DFT results

[DFT-PBEsol] RbCuCl3 (rubidium copper trichloride) [No. 15], neutral interstitial Cl (Cl_i), periodic cell with 40 atoms: largest displacement of a host atom = 0.643 angstrom
[DFT-r2SCAN] CsInF3 [R-3], neutral He interstitial, 30-atom cell: largest displacement of a host atom = 0.479 angstrom
[DFT-r2SCAN] scandium zinc nitride Sc3ZnN [No. 74], neutral missing Sc atom (v_Sc) (13-fold site), periodic cell with 30 atoms: largest displacement of a host atom = 0.244 angstrom
[DFT-r2SCAN] Hf-Ta-W compound HfTa5W6 [No. 12], neutral O interstitial (O_i), periodic cell with 24 atoms: largest displacement of a host atom = 0.301 angstrom
[DFT-r2SCAN] La2Rh4AlGe3 [P-4m2], neutral Al interstitial, 30-atom cell: largest displacement of a host atom = 1.947 angstrom
[DFT-r2SCAN] ordered Sc0.2In0.4Ga0.4N [No. 160], neutral F interstitial (F_i), periodic cell with 30 atoms: largest displacement of a host atom = 0.130 angstrom
[DFT-r2SCAN] Sn2GeSi [Ama2], neutral Ge interstitial, 32-atom cell: largest displacement of a host atom = 2.112 angstrom
[DFT-r2SCAN] Sc5CuS8 [F-43m], neutral He interstitial, 28-atom cell: largest displacement of a host atom = 0.096 angstrom
[DFT-r2SCAN] MgAuIn [P-62m], neutral H interstitial, 27-atom cell: largest displacement of a host atom = 0.105 angstrom
[DFT-r2SCAN] Ta2O5 (ditantalum pentoxide) [No. 65], neutral P interstitial (P_i), periodic cell with 28 atoms: largest displacement of a host atom = 0.889 angstrom
[DFT-r2SCAN] CdPo [F-43m], neutral Cd interstitial, 32-atom cell: largest displacement of a host atom = 0.171 angstrom
[DFT-r2SCAN] titanium niobium aluminum carbide TiNbAlC [No. 164], neutral interstitial Ti (Ti_i), periodic cell with 32 atoms: largest displacement of a host atom = 2.527 angstrom
[DFT-r2SCAN] Pd-Cu compound PdCu [No. 166], neutral C interstitial (C_i), periodic cell with 32 atoms: largest displacement of a host atom = 0.105 angstrom
[DFT-r2SCAN] In3Ga3P4Sb2 [No. 1], neutral interstitial Sb (Sb_i), periodic cell with 36 atoms: largest displacement of a host atom = 1.833 angstrom
[DFT-r2SCAN] LaCu5 [F-43m], neutral H interstitial, 24-atom cell: largest displacement of a host atom = 0.193 angstrom
[DFT-r2SCAN] Y3GeTe2 [No. 164], neutral H interstitial (H_i), periodic cell with 24 atoms: largest displacement of a host atom = 0.327 angstrom
[DFT-r2SCAN] bismuth chromium fluoride BiCrF6 [No. 148], neutral Li interstitial (Li_i), periodic cell with 32 atoms: largest displacement of a host atom = 0.280 angstrom
[DFT-r2SCAN] La6CN2O3 [No. 12], neutral interstitial La (La_i), periodic cell with 36 atoms: largest displacement of a host atom = 0.552 angstrom
[DFT-r2SCAN] TaZn2Ga4 [I4/mmm], neutral Ga interstitial, 28-atom cell: largest displacement of a host atom = 0.123 angstrom
[DFT-r2SCAN] ordered Zr0.25Ti0.75O2 [No. 115], neutral interstitial Ti (Ti_i), periodic cell with 48 atoms: largest displacement of a host atom = 0.549 angstrom
[DFT-r2SCAN] lanthanum palladium boride La2Pd6B [No. 164], neutral interstitial B (B_i), periodic cell with 27 atoms: largest displacement of a host atom = 0.348 angstrom
[DFT-r2SCAN] Ti-Co compound Ti7Co3 [No. 186], neutral missing Ti atom (v_Ti) (site 3 of 3), periodic cell with 40 atoms: largest displacement of a host atom = 1.091 angstrom
[DFT-r2SCAN] Ag2MnGeS4 [No. 82], neutral Cu interstitial (Cu_i), periodic cell with 32 atoms: largest displacement of a host atom = 0.266 angstrom
[DFT-r2SCAN] barium thallium niobium oxide Ba2TlNbO6 [No. 148], neutral H interstitial (H_i), periodic cell with 30 atoms: largest displacement of a host atom = 0.571 angstrom